Simulation summary

compound  symmetry  case  method  remark  result
SbAsBi6  R3m  -  BLYP+D3(BJ)+SOC  -  V/N 33.8 Å³ per atom
Nb4AsP3  Pmm2  biaxially strained by -4.5% in the (001) plane, cell otherwise fixed  r2SCAN  -  N(E) within ~0.2 eV of EF 0.153 states/eV per atom; strain energy Es 110.6 meV atom⁻¹; mean biaxial stress (tension positive) -26.53 GPa
Sr3Ba3S2Se4  C2  -  MACE-MPA-0+D3(BJ) (machine-learned potential)  -  V/N 32.0 Å³ per atom
MgCoO2  P4/mmm  -  rigid-ion Morse (force field)  not the ground state  stiffness matrix element C44 106.0 GPa; isotropic Poisson ratio (VRH) 0.251; polycrystalline P-wave velocity 7.663 km s⁻¹; polycrystalline transverse sound velocity 4.417 km s⁻¹; elastic Debye temperature θD 688.6 K